DFT results

1. zinc monoselenide, selenium divacancy (VSe–VSe), q = +2: r2SCAN (remark: such values missed their lab check, which had only other elements) initial-state Zn 2p core-level binding energy shift relative to the pristine crystal for an atom 0.9 Å from the defect center 0.68 eV, initial-state Se 3d core-level binding energy shift relative to the pristine crystal for an atom 2.7 Å from the defect center 0.48 eV, initial-state Zn 2p core-level binding energy shift relative to the pristine crystal for an atom 2.8 Å from the defect center 0.56 eV, initial-state Se 3d core-level binding energy shift relative to the pristine crystal for an atom 2.8 Å from the defect center 0.39 eV, initial-state Zn 2p core-level binding energy shift relative to the pristine crystal for an atom 3.8 Å from the defect center 1.08 eV, initial-state Se 3d core-level binding energy shift relative to the pristine crystal for an atom 3.8 Å from the defect center 0.66 eV